Computed values

When the (001) facet of silicon disulfide (Pa-3, cubic) (film 8.5 angstroms in thickness) is calculated with PET-OMat-S+D3(BJ) (machine-learned potential) (remark: doubtful: the cells may differ in a second way, such as a distortion that only some of them made, so their differences needn't come from the stated change), the surface energy is -0.70 J/m^2.
When Mo substituting for Nb in Ta4NbN5 (P-6m2) (1 in 4) is calculated with r2SCAN, the energy of substitution is 1.69 eV.
We ran LDA on Ag3In2Sn (P4/mmm, tetragonal) and found that its density of electronic states g(E) within roughly 0.4 eV on either side of the Fermi level is 0.367 states/eV per atom.
When a neutral Li interstitial in rock-salt CaSe (Fm-3m) (32-atom cell, Se-rich) is calculated with PBEsol, the defect formation energy is 0.91 eV.
We ran LDA on the (100) facet of MgZr2TiBi2 (Immm, orthorhombic) (film 8.3 angstroms in thickness) and found that its E_vac − EF is 3.76 eV.
When the (001) facet of stannous fluoride (P4_12_12, tetragonal) (film 10.6 angstroms in thickness) is calculated with r2SCAN, the theoretical direct gap Eg,dir is 3.552 eV.
When Sn3S4Te2 (P3m1) is calculated with r²SCAN+rVV10, the density of electronic states g(E) within roughly 0.4 eV on either side of the Fermi level is 0.282 states/eV per atom.
We ran PBE on a neutral Cu interstitial in Ta2O5 (Pbam) (28-atom cell, O-rich) (remark: doubtful: it includes the strain energy of another functional's geometry) and found that its defect formation energy is 2.56 eV.
We ran PBEsol on the (11-20) facet of NiAs-type nickel bismuthide (P6_3/mmc, hexagonal) (film 8.2 angstroms in thickness) and found that its density of electronic states g(E) within roughly 0.4 eV on either side of the Fermi level is 0.679 states/eV per atom.
When the (100) surface of InGaP2 (Pmn21) (4.0 Å film) is calculated with PBE, the ionization potential (IP) is 5.68 eV.
We ran SevenNet-0 (machine-learned potential) on CsKSe (F-43m) and found that its bulk modulus K is 14 GPa.
We ran revPBE on CuPt-ordered Ga2AsSb (R3m, rhombohedral) (remark: doubtful) and found that its density of electronic states g(E) within roughly 0.2 eV on either side of the Fermi level is 0.018 states/eV per atom.
We ran r2SCAN on the (11-20) facet of IrPd (R-3m, rhombohedral) (film 6.8 angstroms in thickness) (remark: doubtful: it includes the strain energy of another functional's geometry) and found that its surface energy is 2.33 J/m^2.
We ran PET-OMat-S (machine-learned potential) on the (100) surface of TiVGe2Si2 (C2) (6.2 Å film) and found that its surface energy is 1.58 J/m^2.
We ran PET-OMAD-S (machine-learned potential) on Cd4Te3Se (P-43m, cubic) and found that its V/N is 32.7 Å³/atom.
When FeNiB2 (Pmn21) is calculated with SevenNet-l3i5 (machine-learned potential) (remark: doubtful: it relaxed to a cell whose proportions differ from the given one's by over 8%), the V/N is 8.1 Å³/atom.
We ran MACE-MPA-0 (machine-learned potential) on the (100) facet of double perovskite Sr2CoReO6 (film 5.6 angstroms in thickness) (remark: not the ground state) and found that its surface energy is 0.80 J/m^2.
We ran AM05 on neutral Li_{i} in Sc3InN4 (Pmmm, orthorhombic) (32-site supercell) (remark: doubtful) and found that its cell spin magnetic moment is 0.003 μ_B and its largest atomic spin magnetic moment is 0.000 μ_B.
We ran PBEsol on In_{Si} (site 2 of 2) in SnSi3O8 (C2, monoclinic) (substituted fraction x = 1/6) and found that its cell spin magnetic moment is 1 μ_B and its largest atomic spin magnetic moment is 0.134 μ_B.
We ran PBE on As substituting for Te (next to 2 Bi and 1 Sb) in a sheet of BiSbSeTe2 (1 in 8) and found that its cell length a is 4.251 angstrom, its b-axis length is 7.366 angstrom, its distance between the outermost atomic planes is 7.304 angstrom, its average bond length at the dopant site (3 nearest neighbors) is 2.799 angstrom and its per-atom area change ΔA/A0 is -1.548 %.
We ran SevenNet-0 (machine-learned potential) on the (11-20) facet of WC-type molybdenum phosphide (film 9.6 angstroms in thickness) and found that its surface energy is 1.49 J/m^2.
When a 2D sheet of MgH2O2 is calculated with PBEsol, the ionization potential (IP) is 4.42 eV.
We ran r²SCAN+D3(BJ)-ATM on a 2D sheet of Sn3Se2S4 (P-1, triclinic) (1 ML) (remark: doubtful) and found that its effective mass of electrons is 0.36 m₀.
When the (11-20) facet of Zn3SSeTe (P3m1, trigonal) (film 8.2 angstroms in thickness) is calculated with PBE0@PBE, the theoretical direct gap Eg,dir is 3.332 eV.